- HPaSe (P-6m2, No. 187): r²SCAN calculated band gap including spin-orbit coupling 0.00 eV
- Ca<sub>3</sub>O<sub>12</sub>SrTi<sub>4</sub> (Pm, No. 6): HSE06 calculated band gap including spin-orbit coupling 3.86 eV
- Y4W2Si3C3 (C2/c): r²SCAN calculated band gap including spin-orbit coupling 0.00 eV
- Sn2TeSe2 (R-3m): HSE06 calculated band gap including spin-orbit coupling 0.00 eV
- Pt<sub>3</sub>Sb<sub>4</sub>Sr<sub>2</sub>Zn (P-4m2, No. 115): HSE06 calculated band gap including spin-orbit coupling 0.00 eV
- Ag<sub>2</sub>CrTe<sub>6</sub>V<sub>2</sub> (C2/m, No. 12): r2SCAN+rVV10 calculated band gap including spin-orbit coupling 0.00 eV
- AgFePdPt (P4mm, No. 99): r²SCAN calculated band gap including spin-orbit coupling 0.00 eV
- CaIrAl4Si2 (P4/mmm): r²SCAN calculated band gap including spin-orbit coupling 0.00 eV
- HfIr<sub>2</sub>LaZn (I-4m2, No. 119): r²SCAN calculated band gap including spin-orbit coupling 0.00 eV
- Ti6SnSb (Pm-3): r²SCAN calculated band gap including spin-orbit coupling 0.00 eV
- Ag<sub>2</sub>HfZn<sub>3</sub> (P6/mmm, No. 191): r²SCAN calculated band gap including spin-orbit coupling 0.00 eV
- NbRuTa (P3m1, No. 156): r²SCAN calculated band gap including spin-orbit coupling 0.00 eV
- O<sub>12</sub>SbSc<sub>6</sub> (R-3, No. 148): r²SCAN calculated band gap including spin-orbit coupling 0.00 eV
- Ag3Au2Zn4 (C2/m): r²SCAN calculated band gap including spin-orbit coupling 0.00 eV
- Au<sub>11</sub>Sr<sub>3</sub> (Immm, No. 71): r²SCAN calculated band gap including spin-orbit coupling 0.00 eV
- AmFrTe<sub>3</sub>Zn (Cmcm, No. 63): r2SCAN+rVV10 calculated band gap including spin-orbit coupling 0.00 eV
- AgBa<sub>4</sub>O<sub>12</sub>Ta<sub>3</sub> (Im-3m, No. 229): HSE06 calculated band gap including spin-orbit coupling 2.21 eV
- Ca<sub>3</sub>Ga<sub>3</sub>PtSn<sub>2</sub> (P-62m, No. 189): r²SCAN calculated band gap including spin-orbit coupling 0.00 eV
- AuCu<sub>6</sub>Pt (P4/mmm, No. 123): r²SCAN calculated band gap including spin-orbit coupling 0.00 eV
- CoIr<sub>2</sub>Sc<sub>4</sub> (R-3m, No. 166): r²SCAN calculated band gap including spin-orbit coupling 0.00 eV
- Al<sub>3</sub>Ca<sub>3</sub>Pt (C2/m, No. 12): r²SCAN calculated band gap including spin-orbit coupling 0.00 eV
- InSb-IV (Cmcm, No. 63): r2SCAN+rVV10 calculated band gap including spin-orbit coupling 0.00 eV [measured: InSb (zincblende, F-43m): band gap 0.17 eV (300 K)]
- Au<sub>2</sub>CaSb<sub>2</sub>Sr (P-3m1, No. 164): HSE06 calculated band gap including spin-orbit coupling 0.00 eV
- IrSc<sub>4</sub>Zn<sub>3</sub> (P4/mmm, No. 123): r²SCAN calculated band gap including spin-orbit coupling 0.00 eV
- AlFeHf (Imma, No. 74): r²SCAN calculated band gap including spin-orbit coupling 0.00 eV
- Sr2SnAs2 (P4/mbm): HSE06 calculated band gap including spin-orbit coupling 0.00 eV
- BiO<sub>4</sub>Pt<sub>2</sub> (I4<sub>1</sub>/a, No. 88): HSE06 calculated band gap including spin-orbit coupling 0.00 eV
- Os<sub>3</sub>Re (P6<sub>3</sub>/mmc, No. 194): r²SCAN calculated band gap including spin-orbit coupling 0.00 eV
- Cr<sub>8</sub>Nb<sub>3</sub>W (P3m1, No. 156): r²SCAN calculated band gap including spin-orbit coupling 0.00 eV
- CaNPt (P4<sub>2</sub>/mmc, No. 131): HSE06 calculated band gap including spin-orbit coupling 0.00 eV
- Co<sub>5</sub>RhTe<sub>12</sub> (C2/m, No. 12): HSE06 calculated band gap including spin-orbit coupling 0.00 eV
- AgBi<sub>2</sub>CuMg<sub>2</sub> (Pm, No. 6): r²SCAN calculated band gap including spin-orbit coupling 0.00 eV